r2SCAN+rVV10 run on LaYAl₂ [P4/mmm, no. 123], (1 1 0) face, 5.2 Å thin film finished: E_surf = 1.12 J/m^2
PET-OMat-S (machine-learned potential) run on CaRhSb2 [P4/nmm], (101) surface, 7.9 Å film finished: E_surf = 0.48 J/m^2
HISS run on BaAu₄As₂ [C2/m, no. 12], (0 1 0) face, 13.2 Å thin film (remark: doubtful: it includes the strain energy of another functional's geometry) finished: E_surf = 0.63 J/m^2
HSE06 run on CoNi₃Cu₂ [P3m1, no. 156], (112̄0) face, 3.7 Å thin film (remark: doubtful: it includes the strain energy of another functional's geometry) finished: E_surf = 1.59 J/m^2
PBEsol run on CsAgSnCl6 [P312], (11-20) surface, 13.6 Å film finished: E_surf = 0.17 J/m^2
SevenNet-l3i5 (machine-learned potential) run on BaPtGa [P4/nmm], (100) surface, 11.6 Å film finished: E_surf = 0.53 J/m^2
HSE06 run on Ti₄Co₅Ag [P4/mmm, no. 123], (1 1 0) face, 4.2 Å thin film (remark: doubtful: it includes the strain energy of another functional's geometry) finished: E_surf = 1.90 J/m^2
r2SCAN+D3(BJ)-ATM run on Ca₂Cu₂Ga [Immm, no. 71], (1 0 0) face, 8.5 Å thin film finished: E_surf = 1.09 J/m^2
optB86b-vdW run on YMn2Si2 [I4/mmm], (100) surface, 3.8 Å film (remark: doubtful: it includes the strain energy of another functional's geometry) finished: E_surf = 2.31 J/m^2
PBEsol run on Sc₄RuPd₃ [P4/mmm, no. 123], (1 1 0) face, 4.5 Å thin film finished: E_surf = 1.51 J/m^2
PET-OMat-S (machine-learned potential) run on HfAg [P4/nmm, no. 129], (0 0 1) face, 13.1 Å thin film finished: E_surf = 2.40 J/m^2
r2SCAN run on La₄YGa₅ [P4/mmm, no. 123], (1 1 0) face, 10.3 Å thin film finished: E_surf = 0.92 J/m^2
SevenNet-l3i5 (machine-learned potential) run on potassium dithiomolybdate [C2/c, no. 15], (0 0 1) face, 8.2 Å thin film finished: E_surf = 0.12 J/m^2
r2SCAN+rVV10+SOC run on Nb₃SiN [Cmcm, no. 63], (1 1 0) face, 9.4 Å thin film (remark: doubtful: it includes the strain energy of another functional's geometry) finished: E_surf = 2.74 J/m^2
optPBE-vdW run on Ti₄CoCu₃ [I4mm, no. 107], (1 0 0) face, 10.7 Å thin film (remark: doubtful: it includes the strain energy of another functional's geometry) finished: E_surf = 1.82 J/m^2
PET-MAD-S 1.6 (machine-learned potential) run on Ta₃Ga₂N [P4₁32, no. 213], (0 0 1) face, 7.0 Å thin film finished: E_surf = 2.50 J/m^2
PBEsol run on MgBeSn₂As₄ [I4̄, no. 82], (1 0 0) face, 5.8 Å thin film finished: E_surf = 0.72 J/m^2
vdW-DF2 run on ZrTi6Ge4 [R-3m], (0001) surface, 21.1 Å film (remark: doubtful: it includes the strain energy of another functional's geometry) finished: E_surf = 1.30 J/m^2
r2SCAN+D3(BJ) run on Cu₂Ge₃O₈ [C2/m, no. 12], (1 0 0) face, 4.8 Å thin film (remark: not the ground state; doubtful: it includes the strain energy of another functional's geometry) finished: E_surf = 0.84 J/m^2
optPBE-vdW run on TaNb₂VN₄ [P3m1, no. 156], (112̄0) face, 5.8 Å thin film (remark: doubtful: it includes the strain energy of another functional's geometry) finished: E_surf = 3.02 J/m^2
PBEsol run on TaRh₄Al₅ [P4/mmm, no. 123], (1 1 0) face, 8.3 Å thin film finished: E_surf = 2.13 J/m^2
PBEsol run on W₃B [Cmcm, no. 63], (0 1 0) face, 4.6 Å thin film finished: E_surf = 3.46 J/m^2
rMS-RPBEl run on In₄Bi [C2/m, no. 12], (0 1 0) face, 7.0 Å thin film (remark: doubtful: it includes the strain energy of another functional's geometry) finished: E_surf = 0.28 J/m^2
SOGGA run on HfNiGe₂ [P4/nmm, no. 129], (1 0 0) face, 5.7 Å thin film (remark: doubtful: it includes the strain energy of another functional's geometry) finished: E_surf = 2.03 J/m^2